First-principles data

antipolar o-ZrO2 (Pbca) containing 6.25% Gd and 3.12% Ti on a cation basis plus compensating V_O on 1.56% of the O sublattice, stress-free, Zr29Gd2TiO63 SQS supercell, one configuration / PBEsol (remark: not checked against measurements) / E − E_Pca2_1: -7.1 meV per formula unit
Sc-doped tetragonal (P42/nmc) ZrO2 with Sc on 18.8% of cation sites and compensating vacancies on 4.69% of O sites, stress-free, Zr26Sc6O61 SQS supercell, one configuration / HSE06 on r2SCAN+rVV10 geometries (remark: the same calculation in r2SCAN+rVV10 missed its lab check; a more distorted form of the stress-free polar phase is lower) / E − E_Pca2_1: -49.7 meV per formula unit
P42/nmc ZrO2 containing 3.12 cation% La, 3.12 cation% Gd and compensating vacancies on 1.56% of O sites, stress-free, Zr30LaGdO63 SQS supercell, one configuration / PBEsol (remark: the same calculation in r2SCAN+rVV10 missed its lab check) / E − E_Pca2_1: 0.0 meV per formula unit
monoclinic (P21/c) HfO2 with Y on 12.5% of the cation sites and compensating vacancies on 3.12% of the O sites, with the dopants filling adjacent cation planes in turn, normal to the polar phase's a axis, fully relaxed Hf28Y4O62 supercell / r2SCAN (remark: not checked against measurements) / E − E_Pca2_1: -38.0 meV per formula unit
monoclinic (P21/c) Hf0.5Zr0.5O2 with Mg on 3.12% of the cation sites and compensating vacancies on 1.56% of the O sites, stress-free, one quasi-random Zr16Hf15MgO63 cell / HSE06 on r2SCAN+rVV10 geometries (remark: not checked against measurements) / E − E_Pca2_1: -65.4 meV per formula unit
antipolar o-ZrO2 (Pbca) containing 6.25% La and 3.12% Ce on a cation basis plus compensating V_O on 1.56% of the O sublattice, stress-free, Zr29La2CeO63 SQS supercell, one configuration / HSE06 on r2SCAN+rVV10 geometries (remark: not checked against measurements) / E − E_Pca2_1: 0.3 meV per formula unit
tetragonal Hf0.5Zr0.5O2:Gd,Ta (P42/nmc, 3.12% Gd and 3.12% Ta relative to all cations), stress-free, Hf15Zr15GdTaO64 SQS supercell, one configuration / LDA (remark: the same calculation in r2SCAN+rVV10 missed its lab check) / E − E_Pca2_1: 34.4 meV per formula unit
orthorhombic HfO2 (Pbcn, nonpolar) with cation substitution levels of 6.25% Y and 3.12% Ce and a compensating O-site vacancy fraction of 1.56%, stress-free, Hf29Y2CeO63 SQS supercell, one configuration / HSE06 on r2SCAN+rVV10 geometries (remark: not checked against measurements) / E − E_Pca2_1: 35.1 meV per formula unit
O-deficient monoclinic Hf0.25Zr0.75O2 (P21/c) with 3.12% of O sites vacant and uncompensated, stress-free, Zr24Hf8O62 SQS supercell, one configuration / HSE06 on r2SCAN+rVV10 geometries (remark: not checked against measurements) / E − E_Pca2_1: -56.9 meV per formula unit
antipolar o-HfO2 (Pbca) containing 3.12% Y and 3.12% Gd on a cation basis plus compensating V_O on 1.56% of the O sublattice, stress-free, Hf30YGdO63 SQS supercell, one configuration / r2SCAN (remark: not checked against measurements) / E − E_Pca2_1: -10.9 meV per formula unit
Y,Ga-codoped m-ZrO2 (P21/c), 3.12% Y and 3.12% Ga per cation site, compensating V_O on 1.56% of O sites, stress-free, Zr30YGaO63 SQS supercell, one configuration / LDA (remark: not checked against measurements) / E − E_Pca2_1: -31.7 meV per formula unit
monoclinic ZrO2, space group P21/c, doped with erbium (12.5% of cation sites) and containing 3.12% compensating oxygen vacancies, stress-free, Zr28Er4O62 SQS supercell, one configuration / HSE06 on r2SCAN+rVV10 geometries (remark: not checked against measurements; a more distorted form of the stress-free polar phase is lower) / E − E_Pca2_1: -55.1 meV per formula unit
Nd-doped tetragonal (P42/nmc) ZrO2 with Nd on 6.25% of cation sites and compensating vacancies on 1.56% of O sites, stress-free, Zr30Nd2O63 SQS supercell, one configuration / PBEsol (remark: the same calculation in r2SCAN+rVV10 missed its lab check) / E − E_Pca2_1: -2.4 meV per formula unit
Gd-Nb co-doped m-ZrO2 (P21/c), 12.5 cat% Gd and 12.5 cat% Nb, stress-free, Zr24Gd4Nb4O64 SQS supercell, one configuration / HSE06 on r2SCAN+rVV10 geometries (remark: not checked against measurements) / E − E_Pca2_1: -32.4 meV per formula unit
Sc-Nb co-doped m-ZrO2 (P21/c), 3.12 cat% Sc and 3.12 cat% Nb, stress-free, Zr30ScNbO64 SQS supercell, one configuration / PBEsol (remark: not checked against measurements) / E − E_Pca2_1: -53.4 meV per formula unit
monoclinic (P21/c) ZrO2 with Dy on 18.8% of the cation sites and compensating vacancies on 4.69% of the O sites, stress-free, one quasi-random Zr26Dy6O61 cell / r2SCAN (remark: not checked against measurements; the polar phase is strongly distorted; a more distorted form of the stress-free polar phase is lower) / E − E_Pca2_1: -23.5 meV per formula unit